First-principles data

At the r2SCAN on HSE06 geometries level, a Zn–As defect pair (Zn_Si–As_Si) in Si (charge +1, spin 1, about C3v symmetry, nucleus: Si with 4 Si at 2.35 to 2.37 Å, 3.86 Å from the atom with the most spin, mean of 6 alike) (remark: the ground state is unsure; probably depends on the cell's size; the isotropic part lacks core polarization) shows an isotropic hyperfine constant a(²⁹Si) of -2.87 MHz and an anisotropic ²⁹Si hyperfine constant b (A∥ = a + 2b) of -1.93 MHz.